First-principles data

Q: What does rev-vdW-DF2 give for Sb2Te3Se2 [Cm, No. 8]?
A: The elastic Debye temperature is 125.6 K.

Q: What does GGA-PBEsol give for Fr2Ni3Te4 [Fmmm]?
A: The elastic Debye temperature is 125.3 K.

Task: estimate the rigid-ion Morse (force field) result for Al4ZrSiO10 [Amm2, No. 38].
Answer: elastic Debye temperature 637.5 K

Task: estimate the PET-MAD-S 1.6 (machine-learned potential) result for Hf2NbZr3GeSi2 [Amm2, No. 38].
Answer: elastic Debye temperature 347.9 K